Calculated properties

C3 Mo1 Y3 (No. 63) by r²SCAN → partial DOS of Y 4d states at E_F per eV and Y atom 0.51, partial DOS of Mo 4d states at E_F per eV and Mo atom 0.38, partial DOS of C 2p states at E_F per eV and C atom 0.087
ErNiGa (Pnma) by r²SCAN → partial DOS of Er 5d states at E_F per eV and Er atom 0.54, partial DOS of Ni 3d states at E_F per eV and Ni atom 0.40, partial DOS of Ga 4s states at E_F per eV and Ga atom 0.034, partial DOS of Ga 4p states at E_F per eV and Ga atom 0.53
La3Mn2N5 (Immm) by r²SCAN → partial DOS of La 5d states at E_F per eV and La atom 0.12, partial DOS of La 4f states at E_F per eV and La atom 0.032, partial DOS of Mn 3d states at E_F per eV and Mn atom 0.21, partial DOS of N 2p states at E_F per eV and N atom 0.15
LaPtGa (Pnma) by r²SCAN → partial DOS of La 5d states at E_F per eV and La atom 0.61, partial DOS of La 4f states at E_F per eV and La atom 0.083, partial DOS of Pt 5d states at E_F per eV and Pt atom 0.16, partial DOS of Ga 4s states at E_F per eV and Ga atom 0.044, partial DOS of Ga 4p states at E_F per eV and Ga atom 0.46
Ir4 La2 Sb1 Sn3 (No. 115) by r²SCAN → partial DOS of La 5d states at E_F per eV and La atom 0.54, partial DOS of La 4f states at E_F per eV and La atom 0.064, partial DOS of Ir 5d states at E_F per eV and Ir atom 0.30, partial DOS of Sn 5s states at E_F per eV and Sn atom 0.028, partial DOS of Sn 5p states at E_F per eV and Sn atom 0.29, partial DOS of Sb 5s states at E_F per eV and Sb atom 0.010
C1 La3 S2 (No. 15) by r²SCAN → partial DOS of La 5d states at E_F per eV and La atom 0.46, partial DOS of La 4f states at E_F per eV and La atom 0.073, partial DOS of C 2p states at E_F per eV and C atom 0.14, partial DOS of S 3p states at E_F per eV and S atom 0.043
Al6 Co1 Ir5 (No. 65) by r²SCAN → partial DOS of Co 3d states at E_F per eV and Co atom 0.29, partial DOS of Ir 5d states at E_F per eV and Ir atom 0.18, partial DOS of Al 3p states at E_F per eV and Al atom 0.087
Mn2 Sb2 Yb1 (No. 164) by r²SCAN+rVV10 → partial DOS of Yb 5d states at E_F per eV and Yb atom 0.12, partial DOS of Yb 4f states at E_F per eV and Yb atom 0.28, partial DOS of Mn 3d states at E_F per eV and Mn atom 0.11, partial DOS of Sb 5s states at E_F per eV and Sb atom 0.001, partial DOS of Sb 5p states at E_F per eV and Sb atom 0.028